DFT results

We ran r2SCAN+rVV10 on Mo$_3$Ge (100)/PdSi (101) and found that its ideal work of separation (W$_{sep}$) is 3.52 J m⁻², its smallest cross-interface atomic separation is 2.47 Å and its Φ(Mo$_3$Ge) − Φ(PdSi) is -0.84 eV. We ran r2SCAN+rVV10 on WN (0001)/MgTe (11$\bar{2}$0) (remark: this method failed a lab check: work of separation) and found that its ideal work of separation (W$_{sep}$) is 1.80 J m⁻².